- Si: silicon with 3 C, 1 O and 1 H added, in charge state −1, structure 0299fc: r²SCAN total energy change from the initial state -2.06 eV